Task: estimate the rev-vdW-DF2 result for the elementary step PF3* + * → PF2* + F* on Rh(211).
Answer: F–P distance in the transition state, breaking bond 2.14 Å, ν‡ (magnitude of the imaginary frequency, fixed slab) 166 1/cm, net atomic Bader charges summed over the adsorbate in the transition state -0.34 e and ZPVE correction to the forward barrier height -0.04 eV

Q: What does rev-vdW-DF2 give for PF* → F* + P* on Si-terminated tetragonal MoSi2(112)?
A: The F–P distance in the transition state, breaking bond is 1.78 Å, the ν‡ (magnitude of the imaginary frequency, fixed slab) is 123 1/cm, the net atomic Bader charges summed over the adsorbate in the transition state is -0.94 e and the ZPVE correction to the forward barrier height is -0.03 eV.